Computed values

| Formula | System | Method | Remark | Reaction energy of the ligand's uptake [eV] |
|---|---|---|---|---|
| bare (0001) face of alpha-phase Al2O3 | reaction AlCl3* + PMe3(g) → AlCl3(PMe3)* at a top Al atom (originally bonded to 3 O), 1.37 nm² cell | HSE06-D3(BJ)//r²SCAN+rVV10 | not checked against measurements; a state may be metastable | 0.87 |